DFT results

At the PET-OMat-S (machine-learned potential) level, AgCuSn (space group I4/mmm) shows a formation energy per atom of 0.0 eV atom⁻¹.